## MgCuAgSiTe4 (space group I-4, tetragonal)
r2SCAN+rVV10 results
mean atomic volume: 29.0 Å³/atom

## orthorhombic strontium cerium oxide
hybrid DFT (HSE06) results
mean atomic volume: 15.8 Å³/atom

## GeSiSe3 (space group C2/m)
r2SCAN+rVV10 results
mean atomic volume: 25.2 Å³/atom

## HgIn4P4S (space group I-4)
DFT (r2SCAN) results
mean atomic volume: 25.8 Å³/atom